Calculated properties

We ran r²SCAN+rVV10 on an M-phase (P21/c) Hf0.5Zr0.5O2 (110) film with 8 layers of metal ions and vacuum on both sides (Hf and Zr in alternate planes, with 3 H2O taken up on each face per 38 Å² cell) (remark: not checked against measurements) and found that its surface stress along the cell's 5.27 Å edge (positive if tensile) is 0.81 N/m, its surface stress perpendicular to the cell's 5.27 Å edge (positive if tensile) is 0.26 N/m and its magnitude of the shear surface stress along the cell's 5.27 Å edge is 0.43 N/m.